Computed values

LDA predicts that Li2PtPdZn4 (R-3m) (-2% uniaxial strain along [11-20]) has a volume of 13.1 Å³/atom.

PET-MAD-S 1.6 (machine-learned potential) predicts that Cs4SeS4 (P-43m) has a shear modulus (Hill average) of 7.61 GPa, a Young's modulus (Hill average) of 19.54 GPa, an elastic constant C11 of 27.84 GPa, an elastic constant C12 of 8.74 GPa, an elastic constant C44 of 6.53 GPa and a Poisson's ratio (Hill average) of 0.284.

r2SCAN+rVV10 predicts that BN (P-6m2) has a lowest optical phonon at the zone centre (negative if imaginary) of 54.96 cm⁻¹.

PET-OMAD-S (machine-learned potential) gives WMoO6 (Cmm2) (+3% uniaxial strain along [001]) an energy relative to the unstrained cell of 3.388 meV/atom and a uniaxial stress, positive in tension of 2.432 GPa.

HSE06 gives BaSrTiHfO6 (I-4) (+1% biaxial strain in the (110) plane) a computed band gap of 4.05 eV.

PBEsol predicts that Pb2GaSbO6 (P4/mmm) (+2.25% uniaxial strain along [110]) has an energy relative to the unstrained cell of 4.630 meV/atom and a uniaxial stress, positive in tension of 5.426 GPa.

vdW-DF-C09 gives La2CoSnO6 (P4/mmm) (at 3 GPa) (remark: doubtful: the k-mesh, or the interpolation on it, may be too coarse) a density of states within about 0.2 eV of the Fermi level of 0.170 states/eV per atom and a spin polarisation near the Fermi level of -20.02 %.

r2SCAN gives HfTi2VO8 (Imm2) a formation energy of -3.28 eV/atom.

PBEsol gives corundum vanadium trioxide (R-3c) a formation energy of -2.40 eV/atom. Experiment gives it a formation enthalpy of -290 kcal/mol (298 K).

LDA gives HfWCN (P3m1) a density of states within about 0.2 eV of the Fermi level of 0.340 states/eV per atom and a mean Fermi velocity of 3.796 10⁵ m/s.

PBEsol gives WRh (P-6m2) a density of states within about 0.2 eV of the Fermi level of 0.834 states/eV per atom, a mean Fermi velocity of 4.935 10⁵ m/s, a shear modulus (Hill average) of 118.5 GPa, a Young's modulus (Hill average) of 315.5 GPa, an elastic constant C11 of 441.5 GPa and an elastic constant C12 of 284.5 GPa.

PBEsol gives half-Heusler TiCoAs (F-43m) (+4.5% shear strain between [001] and [110]) a mean distance to the nearest neighbour of 2.357 Å, a shortest distance from Ti to its first shell of neighbours of 2.352 Å and a longest distance from Ti to its first shell of neighbours of 2.444 Å.

r2SCAN predicts that ZrSiC2 (P3m1) has a lowest optical phonon at the zone centre (negative if imaginary) of 32.35 cm⁻¹.

SevenNet-l3i5+D3(BJ) (machine-learned potential) predicts that BaSrZr2O6 (Imm2) has a volume of 14.6 Å³/atom.

r2SCAN+rVV10 gives Pt2Mo2SeTe7 (Pm) a mean distance from the Pt site to its 8 nearest neighbours of 2.899 Å.

PBEsol predicts that PtPd2NiSi2 (P-4m2) (+1.5% biaxial strain in the (100) plane, other dimensions held) has a mean distance to the nearest neighbour of 2.424 Å, a shortest distance from Pd to its first shell of neighbours of 2.405 Å and a longest distance from Pd to its first shell of neighbours of 2.834 Å.

PBE predicts that AgPb (Pm-3m) has a density of states within about 0.2 eV of the Fermi level of 0.368 states/eV per atom, a mean Fermi velocity of 10.87 10⁵ m/s, a shear modulus (Hill average) of 6.67 GPa, a Young's modulus (Hill average) of 19.23 GPa, an elastic constant C11 of 57.00 GPa and an elastic constant C12 of 52.00 GPa.

PBE gives Na2MnFeF6 (C2/m) (remark: not the ground state) a net magnetic moment of 0.90 μB/atom.

RPBE predicts that Pb6S5Se (P-3m1) (remark: doubtful) has a mean electron effective mass of 0.16 m_e.

rSCAN predicts that WSnS4 (Cmmm) has a density of states within about 0.2 eV of the Fermi level of 0.387 states/eV per atom.

LDA gives Ta3Ge (Pm-3m) a volume of 16.5 Å³/atom.

PET-OMat-S (machine-learned potential) predicts that TiV2WN4 (Pmm2) has a bulk modulus of 331 GPa.

PBEsol gives ZrMo2 Laves phase (+1.6% biaxial strain in the (001) plane) (remark: without LO-TO splitting) a highest zone-center phonon frequency of 325 cm-1.

r2SCAN predicts that In3GaN4 (Pc) has a density of 6.737 g/cm³, a mean distance to the nearest neighbour of 2.053 Å, a lattice constant a of 5.595 Å, a lattice constant b of 6.936 Å, a lattice constant c of 5.973 Å and a β of the conventional cell of 90.03 °.

PBE+D3(BJ) predicts that In3Sb3Se4Te5 (Cm) has a volume of 28.6 Å³/atom.

r2SCAN gives Rb3NbO8 (I-42m) (remark: doubtful: it includes the strain energy of another functional's geometry) a formation energy of -1.51 eV/atom.

PBE gives cadmium germanium nitride (CdGeN2) (P3m1) a formation energy of 0.36 eV/atom.

PBEsol predicts that VPt2Si3 (Pmc21) (+2.4% biaxial strain in the (001) plane) has a volume of 14.6 Å³/atom.

mBJ predicts that TiSi2O6 (C222) has a computed smallest direct gap of 4.951 eV.

MACE-MPA-0 (machine-learned potential) gives Ge3Si3N8 (Pm) (+2.4% biaxial strain in the (100) plane, other dimensions held) an energy relative to the unstrained cell of 18.29 meV/atom and a mean in-plane stress, positive in tension of 9.906 GPa.

PBE0@PBE predicts that Ge3Hf3N8 (Pm) has a computed band gap of 3.28 eV.

PBEsol gives zinc-blende SiGe (F-43m) (+0.75% biaxial strain in the (001) plane) a hole mass (harmonic mean over directions) of 0.134 m_e, an energy relative to the unstrained cell of 1.103 meV/atom and a mean in-plane stress, positive in tension of 1.091 GPa.